* α-quartz SiO₂(0001) slab at a geminal hydroxyl coverage of 9.7 OH/nm², etch step (*O)SiF3 + NH3(g) → *OH + SiF3(NH2)(g) (NH3 breaking the last Si-O back bond; once the site has reacted with 1 HF), simulation cell of 1.44 nm²: transition-state theory on r2SCAN+rVV10 (remark: this method missed its lab check on barriers; a higher saddle may lie on the way; the products lie above the transition state) log10 of the reaction rate per free site in s⁻¹ from the gas phase at 1 Torr and 250 °C -4.7, log10 of the reaction rate per free site in s⁻¹ from the gas phase at 1 Torr and 600 °C -1.9, log10 k (k in s⁻¹, reaction from the adsorbed state, 25 °C) -11.9, log10 k (k in s⁻¹, reaction from the adsorbed state, 250 °C) -1.6, log10 k (k in s⁻¹, reaction from the adsorbed state, 600 °C) 3.8
* otherwise H-covered Ge(001)-2×1, reaction Si3H8(g) → SiH(SiH3)2* + H* (dissociative adsorption) at the two atoms of one dimer (bare Ge and bare Ge), 2.56 nm² cell: transition-state theory on rev-vdW-DF2//r2SCAN+rVV10 (remark: r2SCAN+rVV10 missed its lab check on barriers) log10 of the reaction rate per free site in s⁻¹ from the gas at 1 Torr and 300 °C -0.2, log10 of the reaction rate per free site in s⁻¹ from the gas at 1 Torr and 400 °C -0.1, log10 of the reaction rate per free site in s⁻¹ from the gas at 1 Torr and 500 °C 0.0, log10 of the surface reaction rate constant in s⁻¹, starting from the adsorbed state, at 300 °C 7.4, log10 of the surface reaction rate constant in s⁻¹, starting from the adsorbed state, at 400 °C 8.2, log10 of the surface reaction rate constant in s⁻¹, starting from the adsorbed state, at 500 °C 8.7
* β-phase Si₃N₄(0001) with surface group densities of 6.0 nm⁻² (NH₂) and 6.0 nm⁻² (NH), reaction N-BCl2* + N2H4 → N-BCl(NHNH2)* + HCl (co-reactant's ligand exchange; following N-H* + BCl3 → N-BCl2* + HCl; the grafted B is bonded to one NH of the surface), A = 1.50 nm² per surface cell: transition-state theory on HSE06-D3(BJ)//r2SCAN+rVV10 (remark: r2SCAN+rVV10 missed its lab check on barriers; the products lie above the transition state) log10 of the reaction rate per free site in s⁻¹ from the gas at 1 Torr and 200 °C 4.9, log10 of the reaction rate per free site in s⁻¹ from the gas at 1 Torr and 300 °C 4.1, log10 of the reaction rate per free site in s⁻¹ from the gas at 1 Torr and 400 °C 3.6, log10 of the surface reaction rate constant in s⁻¹, starting from the adsorbed state, at 100 °C 5.2, log10 of the surface reaction rate constant in s⁻¹, starting from the adsorbed state, at 200 °C 6.9, log10 of the surface reaction rate constant in s⁻¹, starting from the adsorbed state, at 300 °C 8.0
* otherwise H-covered Si(001)-(2×1) with SB steps (rebonded), reaction Si2H6(g) → SiH3* + SiH3* (dissociative adsorption) at the two atoms of the upper terrace's last dimer (bare Si and bare Si), A = 4.73 nm² per surface cell: transition-state theory on HSE06-D3(BJ)//r2SCAN+rVV10 with a CCSD(T) cluster correction (remark: r2SCAN+rVV10 missed its lab check on barriers) log10 of the reaction rate per free site in s⁻¹ from the gas at 1 Torr and 400 °C -1.9, log10 of the reaction rate per free site in s⁻¹ from the gas at 1 Torr and 600 °C -1.0, log10 of the reaction rate per free site in s⁻¹ from the gas at 1 Torr and 800 °C -0.5, log10 of the reaction rate per free site in s⁻¹ from the gas at 1 Torr and 1000 °C 0.0, log10 of the surface reaction rate constant in s⁻¹, starting from the adsorbed state, at 400 °C 7.7
* Si(110) with H termination away from the reaction site, reaction SiH2Cl2(g) → SiH2Cl* + Cl* (dissociative adsorption) at two bonded surface atoms (bare Ge and bare Ge), A = 1.25 nm² per surface cell: transition-state theory on RPBE//r2SCAN+rVV10 (remark: r2SCAN+rVV10 missed its lab check on barriers) log10 of the reaction rate per free site in s⁻¹ from the gas at 1 Torr and 400 °C -5.3, log10 of the reaction rate per free site in s⁻¹ from the gas at 1 Torr and 600 °C -3.8, log10 of the reaction rate per free site in s⁻¹ from the gas at 1 Torr and 800 °C -2.8, log10 of the reaction rate per free site in s⁻¹ from the gas at 1 Torr and 1000 °C -2.1
* otherwise H-covered (112̄0) surface of 4H-SiC, reaction PH3(g) → PH2* + H* (dissociative adsorption; PH2 goes to the Si atom and H to the C atom) at two bonded surface atoms (bare Si and bare C), A = 1.07 nm² per surface cell: transition-state theory on ωB97M-V//r2SCAN+rVV10 (remark: r2SCAN+rVV10 missed its lab check on barriers) log10 of the reaction rate per free site in s⁻¹ from the gas at 1 Torr and 1100 °C 3.2, log10 of the reaction rate per free site in s⁻¹ from the gas at 1 Torr and 1350 °C 3.2, log10 of the reaction rate per free site in s⁻¹ from the gas at 1 Torr and 1600 °C 3.3, log10 of the surface reaction rate constant in s⁻¹, starting from the adsorbed state, at 1100 °C 10.8, log10 of the surface reaction rate constant in s⁻¹, starting from the adsorbed state, at 1350 °C 11.2, log10 of the surface reaction rate constant in s⁻¹, starting from the adsorbed state, at 1600 °C 11.5